Calculated properties

amorphous SiO2 film surface with an areal OH density of 4.1/nm², reaction O-H* + SiH3(NSi2H6) → O-SiH2(NSi2H6)* + H2, 10 Pa gas pressure, 1.45 nm² cell by transition-state theory on r2SCAN+rVV10 (remark: this method missed its lab check on sticking probabilities; one patch of a glass that a learned potential made; the slab has a lower form; with estimated vibrations) => log10(A / s⁻¹) for the reaction from the adsorbed state at 250 °C 11.1, log10 of the surface reaction rate constant relative to the adsorbed state, k in s⁻¹, T = 250 °C -0.9
amorphous HfO2 film surface with an areal OH density of 6.7/nm², reaction O-H* + HfCpCl3 → O-Hf(C5H5)Cl2* + HCl (HfCpCl3 = trichloro(cyclopentadienyl)hafnium), 10 Pa gas pressure, 1.19 nm² cell by transition-state theory on r2SCAN+rVV10 (remark: this method missed its lab check on sticking probabilities; from a constrained structure, not a true saddle; one patch of a glass that a learned potential made; with estimated vibrations) => log10(A / s⁻¹) for the reaction from the adsorbed state at 250 °C 12.5, log10 of the surface reaction rate constant relative to the adsorbed state, k in s⁻¹, T = 250 °C 1.7
clean TiN (100) facet, reaction Ru(EtCp)(dmpd) → Ru(EtCp)* + dmpd* (Ru(EtCp)(dmpd) = (2,4-dimethylpentadienyl)(ethylcyclopentadienyl)ruthenium) at a full inhibitor layer of ethanol (bound by EtOH → C2H5O* + ½ H2; 6.7 per nm²), less one molecule per cell,, 10 Pa gas pressure, 1.78 nm² cell by transition-state theory on r2SCAN+rVV10 (remark: not checked against measurements; from a constrained structure, not a true saddle; with estimated vibrations) => log10(A / s⁻¹) for the reaction from the adsorbed state at 250 °C 13.6, log10 of the surface reaction rate constant relative to the adsorbed state, k in s⁻¹, T = 250 °C -44.9
amorphous TiO2 film surface with an areal OH density of 4.1/nm², reaction O-[C4H12NSi]* + HfCl4 → O-HfCl3* + [C4H12NSi]Cl* at a full inhibitor layer of bis(dimethylamino)dimethylsilane (bound by SiMe2(NMe2)2 + H* → SiC4H12N* + C2H7N; 2.0 per nm²), 10 Pa gas pressure, 1.46 nm² cell by transition-state theory on r2SCAN+rVV10 (remark: not checked against measurements; one patch of a glass that a learned potential made; with estimated vibrations) => log10(A / s⁻¹) for the reaction from the adsorbed state at 250 °C 13.1, log10 of the surface reaction rate constant relative to the adsorbed state, k in s⁻¹, T = 250 °C 2.8
clean W(110) surface, reaction [C5H14NSi]* + MoCp2H2 → H* + [C5H14NSi]MoH(C5H5)2* (MoCp2H2 = bis(cyclopentadienyl)dihydridomolybdenum) at a full inhibitor layer of (dimethylamino)trimethylsilane (bound by SiMe3(NMe2) → SiC5H14N* + ½ H2; 2.0 per nm²), 10 Pa gas pressure, 1.48 nm² cell by transition-state theory on r2SCAN+rVV10 (remark: not checked against measurements; a structure isn't fully relaxed; from a constrained structure, not a true saddle; with estimated vibrations) => log10(A / s⁻¹) for the reaction from the adsorbed state at 250 °C 12.0, log10 of the surface reaction rate constant relative to the adsorbed state, k in s⁻¹, T = 250 °C -27.7
bare Ru(0001), reaction Ru(EtCp)(NC4H4) → Ru(EtCp)* + NC4H4* (Ru(EtCp)(NC4H4) = (ethylcyclopentadienyl)(pyrrolyl)ruthenium) at a full inhibitor layer of bis(dimethylamino)dimethylsilane (bound by SiMe2(NMe2)2 → SiC6H17N2* + ½ H2; 1.9 per nm²), 1.57 nm² cell, gas at 10 Pa by transition-state theory on r2SCAN+rVV10 (remark: not checked against measurements; from a constrained structure, not a true saddle; the inhibitors move aside, over an unknown barrier; the top may be a constrained point on the way into the layer; with estimated vibrations) => log10(A / s⁻¹) for the reaction from the adsorbed state at 250 °C 12.6, log10 of the surface reaction rate constant relative to the adsorbed state, k in s⁻¹, T = 250 °C -2.4
amorphous Si3N4 with 4.3 F and 4.3 NH per nm², reaction HfCl4 → HfCl3* + Cl* (opening one of the surface's Si-N bonds), 1.16 nm² cell, gas at 10 Pa by transition-state theory on r2SCAN+rVV10 (remark: this method missed its lab check on sticking probabilities; its edge-sharing tetrahedra may be unusually reactive; one patch of a glass that a learned potential made; the saddle covers only part of the step; the slab has a lower form; with estimated vibrations) => log10(A / s⁻¹) for the reaction from the adsorbed state at 250 °C 12.0, log10 of the surface reaction rate constant relative to the adsorbed state, k in s⁻¹, T = 250 °C 0.3
amorphous Al2O3 with 7.2 OH per nm², reaction O-H* + MoF6 → O-MoF5* + HF at a full inhibitor layer of ethanol (bound by EtOH + OH* → C2H5O* + H2O; 5.4 per nm²), 1.11 nm² cell, gas at 10 Pa by transition-state theory on r2SCAN+rVV10 (remark: not checked against measurements; from a constrained structure, not a true saddle; one patch of a glass that a learned potential made; the slab has a lower form; with estimated vibrations) => log10(A / s⁻¹) for the reaction from the adsorbed state at 400 °C 13.2, log10 of the surface reaction rate constant relative to the adsorbed state, k in s⁻¹, T = 400 °C 9.3